| compound | case | method | result |
|---|---|---|---|
| the gas-phase abstraction SiH2I2 + Br → SiHI2 + HBr | - | ωB97X-D3(BJ) | length of the new bromine–hydrogen bond in the second reaction product 1.42 angstrom; Mayer bond index for the Br-H bond formed in the second product 0.99; Br Hirshfeld charge (product 2) -0.10 e |
| transition state of the gas-phase oxidative addition Ir(acac)(CO)2 + HBr → IrH(acac)Br(CO)2 | singlet path; acac: acetylacetonate | ωB97X-D3(BJ) | d(Br–H) of the breaking bond 1.84 angstrom; Br-H Mayer bond order (breaking bond) 0.39; incipient Ir–Br bond distance 2.77 angstrom; Ir–Br Mayer bond order (forming bond) 0.43; incipient Ir–H bond distance 1.62 angstrom; Ir–H Mayer bond order (forming bond) 0.59 |